Calculated properties

1. Fe3CoB4 in Amm2: RPBE density of electronic states g(E) within roughly 0.4 eV on either side of the Fermi level 0.725 states/eV per atom, spin polarisation near the Fermi level -43.42 %, largest on-site spin moment 1.050 Bohr magnetons
2. CuZnS$_2$ in P3m1, substitutional Ag impurity at the Cu site ($\mathrm{Ag_{Cu}}$), (0001)-oriented, in-plane biaxial strain of +2%, 1 of 9 sites doped: DFT-PBEsol density of electronic states g(E) within roughly 0.4 eV on either side of the Fermi level 0.497 states/eV per atom
3. ScAuSi in P-62m: DFT (r2SCAN) density of electronic states g(E) within roughly 0.4 eV on either side of the Fermi level 0.225 states/eV per atom
4. CSi$_3$ in P3m1, neutral vacant Si site ($\mathrm{Va_{Si}}$) (next to 3 C), 36-site supercell: GFN1-xTB (tight binding) density of electronic states g(E) within roughly 0.4 eV on either side of the Fermi level 0.140 states/eV per atom
5. C15 Laves phase BaPd$_2$, substitutional Cu impurity at the Pd site ($\mathrm{Cu_{Pd}}$), 1-in-16 replacement: vdW-DF-cx (remark: doubtful) density of electronic states g(E) within roughly 0.4 eV on either side of the Fermi level 0.322 states/eV per atom
6. MgAl$_4$ in P-1, substitutional Zn impurity at the Mg site ($\mathrm{Zn_{Mg}}$), 1-in-7 replacement: DFT-PBEsol density of electronic states g(E) within roughly 0.4 eV on either side of the Fermi level 0.389 states/eV per atom
7. Co3NiSi8 in Cmmm, neutral Ni-on-Co antisite (site 1 of 2), 24-atom cell: DFT (LDA) density of electronic states g(E) within roughly 0.4 eV on either side of the Fermi level 0.216 states/eV per atom
8. Pd in Fm-3m: DFT (LDA) (remark: doubtful) density of electronic states g(E) within roughly 0.4 eV on either side of the Fermi level 1.580 states/eV per atom